Crystal; Case; Method; Remark; Result
gaseous AlCl3(py); name: trichloro(pyridine)aluminium; binary-encounter-Bethe (BEB) theory on Hartree-Fock orbitals with an ωB97M-V threshold; not checked against measurements; "electron-impact TICS at 12 eV 0.277 Å²; electron-impact TICS at 15 eV 2.87 Å²; electron-impact TICS at 20 eV 7.87 Å²; electron-impact TICS at 30 eV 15.1 Å²; electron-impact TICS at 50 eV 21.3 Å²; electron-impact TICS at 70 eV 22.6 Å²"
Pca2₁ ZrO2 with Gd on 6.25% and Nb on 6.25% of the cation sites; stress-free, one quasi-random Zr28Gd2Nb2O64 cell, single domain, axis 1 the long one and 3 along the polarization as counted from fluorite; HSE06; not checked against measurements; "stiffness tensor element c44 85 GPa; stiffness tensor element c55 75 GPa; stiffness tensor element c66 114 GPa"